First-principles data

## LuNbO3 in Ima2, orthorhombic
r2SCAN with independent particles and HSE06's gap, where absorption reaches 1 per μm results
remark: by direct transitions alone, 0.04 eV above the indirect gap
photon energy at which absorption reaches 1 per μm: 2.25 eV